Calculated properties

1. cubic Fe (Im-3m, cubic), in shear on (112) along [11-1], other stresses relaxed: GGA-PBEsol bond length d of the most stretched Fe–Fe pair at a shear strain of 0% 2.415 Å, bond length d of the most stretched Fe–Fe pair at a shear strain of 1.4% 2.422 Å, bond length d of the most stretched Fe–Fe pair at a shear strain of 3.5% 2.436 Å, bond length d of the most stretched Fe–Fe pair at a shear strain of 7% 2.465 Å, bond length d of the most stretched Fe–Fe pair at a shear strain of 10.5% 2.504 Å, bond length d of the most stretched Fe–Fe pair at a shear strain of 14% 2.551 Å